{"formula": "Fr3Sb2Br9", "sg": "P-3m1", "xc": "r2SCAN+rVV10", "energy of formation [eV per atom]": -1.33}